[PET-OMat-S (machine-learned potential)] Se2 Te1 in P-3m1, trigonal (remark: doubtful: it includes the strain energy of another functional's geometry): ΔE relative to P41212 = -88.23 meV per atom